First-principles data

Q: What does r2SCAN+rVV10 give for the etch step (*O)3Si(OH) + HF(g) → (*O)2SiF(OH) + *OH (HF breaking the Si-O back bond, with a neighbouring group of the surface as the proton's relay) on amorphous SiO2 (4.1 OH/nm²) (starting geometry around one Si atom: Si-O bonds of 1.59, 1.61, 1.64 and 1.65 Å, in a cell of 1.45 nm²) (remark: one patch of a glass that a learned potential made; one site of one small amorphous model; the surface is metastable, as it has a lower form)?
A: The Bader charge of the reacting Si atom at the transition state is 3.35 e and the Bader charge of the reacting F atom at the transition state is -0.87 e.

Task: estimate the r2SCAN+rVV10 result for the reaction [C3H4F3S]* + MoCl5 → Cl* + [C3H4F3S]MoCl4 at a full inhibitor layer of CF3C2H4SH (bound by CF3C2H4SH + NH2* → C3H4SF3* + NH3; 3.4 per nm²), less one molecule per cell, on amorphous Si3N4 with 4.3 NH2 and 4.3 NH per 100 Å² of surface (1.16 nm² surface unit cell) (remark: one patch of a glass that a learned potential made; the reference layer relaxed to a lower form; the slab has a lower form).
Answer: Bader charge of the reacting Si atom at the transition state 2.94 e, Bader charge of the reacting S atom at the transition state -0.41 e, Bader charge of the reacting Mo atom at the transition state 2.03 e and Bader charge of the reacting Cl atom at the transition state -0.57 e

Task: estimate the r2SCAN+rVV10 result for the reaction CH3* + H* → CH4(g) (recombinative desorption) at two bonded surface atoms (Si-CH3 and C-H) on otherwise H-covered 4H-SiC(11-20) (1.07 nm² cell).
Answer: Bader charge of the reacting Si atom at the transition state 2.89 e and Bader charge of the reacting H atom at the transition state 0.22 e